Formula; System; Method; Remark; Result
rearranged form of bare β-Si3N4(0001), after replacing 1.3 N per nm² by 3 Cl each; reaction N(surface) + 3/2 Cl2(g) → 3 Cl(surface) + 1/2 N2(g), 1.50 nm² cell; HSE06//r2SCAN+rVV10; "not checked against measurements; a rebuilt layer, which a real surface needn't reach; its edge-sharing tetrahedra may be unusually reactive"; cumulative average reaction energy up to this coverage, starting from zero -8.82 eV
H-terminated Ge(111) (one H per top Ge atom) with 7.2 H per nm² replaced by I; reaction H(surface) + 1/2 I2(g) → I(surface) + 1/2 H2(g), 1.25 nm² cell; r2SCAN+rVV10; this method missed its lab check on metals; cumulative average reaction energy up to this coverage, starting from zero -0.87 eV
clean Ru(0001) surface after uptake of 1.3 H atoms/nm²; reaction 1/2 H2(g) → H(surface), 0.76 nm² cell; r2SCAN+rVV10; this method missed its lab check; cumulative average reaction energy up to this coverage, starting from zero -0.71 eV
initially bare amorphous InGaZnO4, after replacing 7.7 O per nm² by 2 F each; reaction O(surface) + 2 HF(g) → 2 F(surface) + H2O(g), 1.16 nm² cell; RPA@PBEsol//r2SCAN+rVV10; "not checked against measurements; a rebuilt layer, which a real surface needn't reach; one patch of a glass that a learned potential made"; cumulative average reaction energy up to this coverage, starting from zero -1.54 eV
clean Al(110) surface after uptake of 1.1 S atoms/nm²; reaction S(g) → S(surface), 0.90 nm² cell; rev-vdW-DF2//r2SCAN+rVV10; r2SCAN+rVV10 missed its lab check; cumulative average reaction energy up to this coverage, starting from zero -4.90 eV
clean Ni(111) surface after uptake of 4.8 H atoms/nm²; reaction 1/2 H2(g) → H(surface), 0.62 nm² cell; r2SCAN+rVV10; this method missed its lab check; "cumulative average reaction energy up to this coverage, starting from zero -0.55 eV; coverage-averaged reaction energy, 1.6 nm⁻² → this coverage -0.56 eV"
clean Mo(110) surface after uptake of 14.3 F atoms/nm²; reaction F(g) → F(surface), 0.84 nm² cell; rev-vdW-DF2//r2SCAN+rVV10; r2SCAN+rVV10 missed its lab check; cumulative average reaction energy up to this coverage, starting from zero -5.13 eV
initially bare monoclinic ZrO2(-111), after adsorbing 5.3 HF per nm²; reaction HF(g) → HF(surface, split or whole), 1.33 nm² cell; r2SCAN+rVV10; "not checked against measurements; a rebuilt layer, which a real surface needn't reach"; "cumulative average reaction energy up to this coverage, starting from zero -1.90 eV; coverage-averaged reaction energy, 3.0 nm⁻² → this coverage -1.75 eV"
Cl-terminated Si(100)-(2×1), one Cl per dimer atom, after substituting F for 5.1 Cl per nm²; reaction Cl(surface) + 1/2 F2(g) → F(surface) + 1/2 Cl2(g), 1.18 nm² cell; rev-vdW-DF2//r2SCAN+rVV10; r2SCAN+rVV10 missed its lab check on metals; cumulative average reaction energy up to this coverage, starting from zero -1.98 eV
rearranged form of fluorinated monoclinic HfO2(-111), with F, after replacing 3.1 O per nm² by 2 F each; reaction O(surface) + 2 HF(g) → 2 F(surface) + H2O(g), 1.31 nm² cell; r2SCAN+rVV10; "not checked against measurements; a rebuilt layer, which a real surface needn't reach"; "cumulative average reaction energy up to this coverage, starting from zero -1.38 eV; coverage-averaged reaction energy, 2.3 nm⁻² → this coverage -1.23 eV"
initially bare Cu(111), after adsorbing 13.7 I per nm²; reaction 1/2 I2(g) → I(surface), 0.66 nm² cell; RPBE//r2SCAN+rVV10; "r2SCAN+rVV10 missed its lab check; a rebuilt layer, which a real surface needn't reach; r2SCAN+rVV10's magnetism here may be an artefact"; "cumulative average reaction energy up to this coverage, starting from zero -0.50 eV; coverage-averaged reaction energy, 9.1 nm⁻² → this coverage -0.15 eV"
clean NiAl(110) surface after uptake of 8.7 F atoms/nm²; reaction HF(g) → F(surface) + 1/2 H2(g), 0.92 nm² cell; RPBE//r2SCAN+rVV10; "r2SCAN+rVV10 missed its lab check; a rebuilt layer, which a real surface needn't reach"; cumulative average reaction energy up to this coverage, starting from zero -1.11 eV
initially clean (10-10) surface of AlN after 1.1 N per nm² have each been replaced by 3 F; reaction N(surface) + 3 HF(g) → 3 F(surface) + NH3(g), 0.93 nm² cell; HSE06//r2SCAN+rVV10; not checked against measurements; cumulative average reaction energy up to this coverage, starting from zero -6.65 eV
anatase-phase TiO2(101) slab, bare at the start, after O → 2 F replacement at 7.8 O sites per nm²; reaction O(surface) + F2(g) → 2 F(surface) + 1/2 O2(g), 1.16 nm² cell; RPBE//r2SCAN+rVV10; "not checked against measurements; a rebuilt layer, which a real surface needn't reach"; cumulative average reaction energy up to this coverage, starting from zero -3.99 eV
α-cristobalite SiO2(101) slab with 4.9 surface F per nm² plus 2 F in place of each of 2.5 O per nm²; reaction O(surface) + F2(g) → 2 F(surface) + 1/2 O2(g), 1.63 nm² cell; r2SCAN+rVV10; not checked against measurements; cumulative average reaction energy up to this coverage, starting from zero -4.04 eV
HCl-exposed hydroxylated wurtzite ZnO(0001) surface (initially 5.6 bridging OH per nm², 7.4 HCl per nm² adsorbed); reaction HCl(g) → HCl(surface, split or whole), 1.08 nm² cell; r2SCAN+rVV10; "not checked against measurements; a rebuilt layer, which a real surface needn't reach; the polar slab has an unscreened field"; "cumulative average reaction energy up to this coverage, starting from zero -1.66 eV; coverage-averaged reaction energy, 5.6 nm⁻² → this coverage -0.53 eV"
rearranged model of OH-containing a-Al2O3 with HCl adsorbed at an areal density of 0.9 nm⁻²; reaction HCl(g) → HCl(surface, split or whole), 1.11 nm² cell; r2SCAN+rVV10; "not checked against measurements; a rebuilt layer, which a real surface needn't reach; one patch of a glass that a learned potential made"; cumulative average reaction energy up to this coverage, starting from zero -1.25 eV
initially clean α-MoO3(010) surface after adsorption of 7.0 HF molecules per nm²; reaction HF(g) → HF(surface, split or whole), 1.29 nm² cell; RPA@PBEsol//r2SCAN+rVV10; "not checked against measurements; a rebuilt layer, which a real surface needn't reach; the slab may be too thin"; cumulative average reaction energy up to this coverage, starting from zero -0.31 eV
surface obtained from hydroxylated MgO(111) (13.1 bridging OH per nm²) by 3.3 OH-to-Cl substitutions per nm²; reaction OH(surface) + 1/2 Cl2(g) → Cl(surface) + 1/2 O2(g) + 1/2 H2(g), 0.92 nm² cell; RPBE//r2SCAN+rVV10; not checked against measurements; cumulative average reaction energy up to this coverage, starting from zero 1.35 eV
4H-SiC(0001), with one H on each top Si atom, after adsorbing 2.0 O per nm²; reaction H2O(g) → O(surface) + H2(g), 0.98 nm² cell; r2SCAN+rVV10; "this method missed its lab check on metals; a rebuilt layer, which a real surface needn't reach; on the hexagonally stacked one of this polytype's two terraces"; cumulative average reaction energy up to this coverage, starting from zero -1.06 eV
initially bare Si0.5Ge0.5(100), with buckled dimers (p(2×2)), after adsorbing 3.3 Br per nm²; reaction Br(g) → Br(surface), 1.23 nm² cell; HSE06//r2SCAN+rVV10; "r2SCAN+rVV10 missed its lab check on metals; one random arrangement of the alloy"; cumulative average reaction energy up to this coverage, starting from zero -3.20 eV
F-adsorbed diamond(100) (θ = 15.8 F/nm², clean starting surface: 2×1, symmetric dimers); reaction HF(g) → F(surface) + 1/2 H2(g), 1.01 nm² cell; rev-vdW-DF2//r2SCAN+rVV10; "r2SCAN+rVV10 missed its lab check on metals; r2SCAN+rVV10's magnetism here may be an artefact"; cumulative average reaction energy up to this coverage, starting from zero -0.87 eV
clean GaAs(110) surface after uptake of 13.3 Cl atoms/nm²; reaction HCl(g) → Cl(surface) + 1/2 H2(g), 1.35 nm² cell; RPBE//r2SCAN+rVV10; "r2SCAN+rVV10 missed its lab check on metals; a rebuilt layer, which a real surface needn't reach"; cumulative average reaction energy up to this coverage, starting from zero -0.29 eV
rearranged, initially bare β-Ga2O3(010) with 0.7 O/nm² each replaced by 2 F; reaction O(surface) + F2(g) → 2 F(surface) + 1/2 O2(g), 1.37 nm² cell; HSE06//r2SCAN+rVV10; "not checked against measurements; a rebuilt layer, which a real surface needn't reach"; cumulative average reaction energy up to this coverage, starting from zero -5.42 eV